{"compound": "the reaction cyclo[C(CH2CH3)CH2CH2CHCH]* → EtCpH* + H* on Ru(0001)", "system": "EtCpH: 1-ethylcyclopentadiene", "method": "rev-vdW-DF2", "d(C–H) at the transition state for the bond being cleaved [Å]": 1.41, "modulus of the imaginary harmonic frequency of the transition structure on a rigid slab [cm-1]": 643, "q_ads(TS), net Bader charge [e]": -0.35, "ZPE(TS) − ZPE(reactant state) [eV]": -0.10}